First-principles data

hydroxylated β-Ga2O3(010), with 5.8 terminal OH and 5.8 bridging OH per nm², reaction O-InMe(dmp)* + H2O → O-In(OH)(dmp)* + CH4 (co-reactant's ligand exchange; following O-H* + InMe2(dmp) → O-InMe(dmp)* + CH4; the grafted In is bonded to two OH of the surface; dmp = 3-dimethylaminopropyl), 1.37 nm² cell
functional: r²SCAN+rVV10
remark: this method missed its lab check on barriers; a higher saddle may lie on the way; the barrier may be largely the molecule's release from another site
activation barrier (from the adsorbed state): 1.37 eV
transition-state energy (relative to the separated reactants): 0.46 eV
reverse barrier (from the adsorbed products): 1.51 eV

additional F atom in a-TaC, in one cell, at the most stable site, with nearby atoms Ta 2.08, Ta 2.34, Ta 2.40 Å away
functional: r2SCAN
remark: a most stable site has a host atom moved to another place, and a lower one may have been missed; a learned potential made the glass
Bader charge of F: -0.80 e
rough partial volume of F: -0.4 Å³
largest displacement of a host atom (one of Ta): 4.83 Å

2H-molybdenum(IV) sulfide, N-N pair (N_S–N_S), 2H polytype, at the measured lattice, charge 0, D3h symmetry, local vibrational mode: the 3rd highest of 4, 2-fold degenerate
functional: r2SCAN
remark: the structure may be metastable in r2SCAN
isotope shift of the harmonic wavenumber (¹⁵N in place of ¹⁴N at both of the defect's N): -21.4 cm-1

the reaction (Cp)* → cyclo[CCHCHCHCH]* + H* on Al/Ru-terminated RuAl(110)
functional: RPBE//rev-vdW-DF2
remark: not checked against measurements
reaction energy (each species adsorbed separately): -0.01 eV

hexagonal hafnium diboride (P6/mmm), Ag diffusion via vacancies, on Hf's site, paired with a vacancy of Hf
functional: PBEsol on r²SCAN geometries
remark: the same calculation in r2SCAN missed its lab check; may not be converged with the cell's size
activation energy of diffusion at a fixed vacancy concentration: 5.23 eV

a-Ga-Zn-O (cation ratio Ga:Zn = 1:2), O atom (bonded to 2 Ga and 2 Zn; to 1 Ga and 2 Zn without the defect; 2.64 Å from the defect) at an O vacancy with one H 2.8 Å away (charge -1; as H on metal; the missing O was bonded to 3 Ga; the metals nearest to the vacant site are Ga at 1.5 Å, Ga at 1.6 Å, Ga at 2.5 Å, Zn at 3.3 Å and Zn at 3.7 Å)
functional: r2SCAN
remark: such values missed their lab check; a learned potential made the glass; metals trap two of the electrons, and in HSE06 such forms are almost never as stable as charge +1
quadrupole coupling C_Q of ¹⁷O: 3.24 MHz
field-gradient asymmetry η: 0.43

initially unpassivated gold (111) surface with chlorine adsorbed to an areal density of 6.9 atoms/nm², reaction 1/2 Cl2(g) → Cl(surface), 0.87 nm² cell
functional: RPBE//r²SCAN+rVV10
remark: r2SCAN+rVV10 missed its lab check; a rebuilt layer, which a real surface needn't reach
mean reaction energy (from zero up to this coverage): -0.54 eV
mean reaction energy (from 4.6 per nm² up to this coverage): -0.58 eV

interstitial hydrogen in amorphous indium germanium oxide (In:Ge = 5:1), 155-atom sample no. 6
functional: HSE06 (relaxed in HSE06) + transition-state theory with r²SCAN prefactors
remark: a learned potential made the glass; the activation energy is too high, to judge by measurements on In-Ga-Zn oxides
activation energy of the defect's diffusivity (charge +1, 100 to 400 °C): 1.04 eV
log10 of the diffusivity's Arrhenius prefactor in cm²/s (charge +1, 100 to 400 °C): -1.4

bare Ta(110) surface, reaction TaCl5 → TaCl4* + Cl* (dissociative adsorption), 1.23 nm² cell
functional: rev-vdW-DF2//r²SCAN+rVV10
remark: not checked against measurements
adsorption energy before reaction (negative if bound): -4.74 eV
reaction energy (from the separated reactants to the product, at the best site found): -5.34 eV

SiH3N(CH3)2* on CsCl-structured RuSi(110), Ru/Si-terminated, precovered with 7.2 Cl nm⁻², 0.97 nm² cell
functional: RPBE//rev-vdW-DF2
remark: the same calculation in rev-vdW-DF2 missed its lab check on clean surfaces; the surface itself rearranges; the layer rearranges into a higher form than its reference, and a lower one may exist
adsorption energy (negative if bound): 0.27 eV

cubic Ga3AlP4 (gallium aluminum phosphide) (P-43m), substitutional Re impurity at the Ga site, an ordered alloy
functional: r2SCAN
Bader charge of the Re atom (defect charge +2): 0.73 e
Bader charge of the Re atom (defect charge +1): 0.66 e
Bader charge of the Re atom (defect charge 0): 0.56 e
Bader charge of the Re atom (defect charge -1): 0.45 e

extra O atom at an interstitial site near the amorphous Al2O3/amorphous SiO2 interface, 5.5 Å into the amorphous SiO2 from interface 1, bonded to 2 Si at charge +1, bonded to 2 Si at charge -2
functional: TASK
remark: one site in one model; one charge is only metastable; includes a wider rearrangement of the stack; the defect moves or rebonds away from this site; not converged with the cell's size; its depth differs with its charge; the same calculation in HSE06 missed its lab check
transition level above valence band of amorphous Al2O3 (-1/-2): -0.05 eV

freestanding (101)-oriented ZrO2 thin film 4 cation layers thick, cut from the ferroelectric orthorhombic Pca2_1 phase, polar axis c, with 1 × (F⁻ added on the positive face and O replaced by F on the negative face) per 37 Å² cell
functional: one-shot HSE06 on r²SCAN+rVV10 orbitals and geometries
remark: not checked against measurements; the bare film is only metastable
energy change from the bare film (per pair of charges put on the faces, taking up HF and giving off H2O, negative if favorable): -3.358 eV
change in ionisation energy from the bare film (from the bulk band edge, mean of both faces): 1.17 eV

the aqueous equilibrium [Cr(SO4)(H2O)5]⁺ ⇌ [Cr(SO4)(OH)(H2O)4] + H⁺, ligand, in any protonation state: sulfate
functional: LC-ωPBE-D3(BJ)/SMD//B3LYP-D4 with no outer waters and a literature proton hydration energy
remark: the same calculation in ωB97M-V/SMD missed its lab check; the method's mean absolute error on like measurements is 4.1 log units
pKa at 25 °C: 1.5

bare (101) surface of anatase TiO2, F atom (bonded to Cl) of intact adsorbed ClF3, coverage 0.86 per nm²
functional: r²SCAN on r²SCAN+rVV10 geometries
remark: at best metastable, as a reacted form is lower
Bader charge of F (ground state): -0.40 e

V_O defect in amorphous In-W-Zn oxide, In/W/Zn = 3/1/2, mean over sites
functional: DD-PBE0
remark: a learned potential made the glass; not checked against measurements; in r2SCAN it would probably ionise first at most sites; a larger cell would probably lower r2SCAN's barrier at some sites
lowest single-hop barrier (charge 0, the vacancy moves): 1.20 eV

corundum (aluminium oxide), Zr-La pair (Zr_Al–La_Al), charge 0, spin 1/2, about C3 symmetry
functional: DD-PBE0 on HSE06 geometries
net spin on all the Al atoms: 0.02 electrons
net spin on all the La atoms: 0.08 electrons
net spin on all the O atoms: 0.27 electrons
net spin on all the Zr atoms: 0.63 electrons

In monomer at an A step (square microfacet) on Ir(111)
functional: transition-state theory on r²SCAN+rVV10
remark: this method missed its lab check on barriers; only a scale, as the barrier is under 3 kT
rate per path of descending the step by a hop (25 °C): 3.8e+11 s⁻¹
rate per path of descending the step by a hop (100 °C): 4.6e+11 s⁻¹
rate per path of descending the step by a hop (250 °C): 5.7e+11 s⁻¹
rate per path of descending the step by a hop (400 °C): 6.4e+11 s⁻¹

2-atom Re cluster adsorbed on H-passivated Si(100)-2×1, one H bonded to every dimer atom, lowest form found, including any reaction with the surface
functional: r²SCAN+rVV10
remark: this method missed its lab check; an atom lies within the surface; includes the cost of raising sunken adatoms to the surface; it reacts with the surface, and a lower structure may well be missing
binding energy per atom against isolated adatoms (positive if bound): 0.35 eV

hafnium zirconate (Pc), substitutional C impurity at the O site, on the O site with 1 Hf + 2 Zr neighbours at a mean 2.11 Å, net spin 1 μB at charge +1 and 0 μB at charge 0, in a metastable form at charge +1
functional: HSE06
remark: one charge is never the lowest (negative U)
transition level above valence band (+1/0): 3.01 eV
transition level below conduction band (+1/0): 2.60 eV

dissociation of adsorbed H2O into adsorbed OH and H on the Si/Ti-terminated Ti5Si3(0001) surface
functional: RPBE//rev-vdW-DF2
remark: not checked against measurements; the program warned about an electronic state
reaction energy (each species adsorbed separately): -2.42 eV

w-aluminium nitride, C-C pair (C_N–C_N), charge +3, spin 1/2, about Cs symmetry, nucleus: Al with 4 N at 1.87 to 1.91 Å, 3.8 Å from the atom with the most spin, mean of 2 alike
functional: HSE06
remark: the isotropic part lacks core polarization
principal ²⁷Al hyperfine value (smallest in size): 4.13 MHz
principal ²⁷Al hyperfine value (middle in size): 4.42 MHz
principal ²⁷Al hyperfine value (largest in size): 5.52 MHz

wurtzite GaN (P63mc), Zn on Ga's site next to a vacancy of Ga, net spin 1 μB at charge +1 and 0 μB at charge 0
functional: r²SCAN + one-dimensional multiphonon theory with HSE06 coupling
remark: the same atoms are lower as another defect; other routes probably dominate; depends on where the coupling is taken; such values missed their lab check badly, and real capture can be far faster
direct multiphonon capture cross-section at 300 K (electron capture at charge +1): 3.3e-23 cm²

In/Re(0001) (single adatom)
functional: r²SCAN+rVV10
remark: this method missed its lab check on barriers
hopping diffusion barrier in the easiest direction: 0.112 eV